r2SCAN gives the calcium cobalt silicide CaCoSi2 (P21/m, no. 11) a bulk modulus B0 of 111 GPa.